First-principles data

At the DFT-r2SCAN level, the asymmetric Σ51 (1 -4 0)/(-10 -2 7) grain boundary (48.9°) in bcc Mo with an interstitial C atom (rank 1 among 123 sites, lowest MLIP energy first, solute density 0.81 nm⁻²) (remark: not checked against measurements) shows a segregation energy E_seg, referenced to the lowest-energy site in bulk Mo (negative means segregation is favorable) of -2.60 eV.